Calculated properties

* AgCuZn4 [#12]: GGA-PBEsol bulk modulus 115 GPa
* Pb3SnO6 [#148], at 1.5 GPa: HSE (remark: without LO-TO splitting) highest zone-center phonon frequency 708 cm⁻¹
* PdAgN2 [#194]: MACE-MPA-0 (machine-learned potential) elastic constant C44 33.86 GPa, Poisson's ratio (Hill average) 0.359, longitudinal speed of sound in a polycrystal 4.979 km/s, transverse speed of sound in a polycrystal 2.336 km/s, elastic Debye temperature 331.5 K
* Sc3In2N5 [#166]: r²SCAN volume 11.9 Å³ per atom